Computed values

1. (0001)-oriented wurtzite-type GaN between B-terminated ZrB2(0001) electrodes at zero bias, 8 cation planes thick, AlB2-type ZrB2 strained to fit the film, abrupt single-domain model, at the interface that the polarization points away from: r2SCAN+rVV10 (remark: not checked against measurements) areal density of contacts between nitrogen in the film and boron in the electrode 11.4 per nm², minimum d(N–B) across the interface (film N, electrode B) 1.59 Å, average N(film)–B(electrode) contact distance 1.59 Å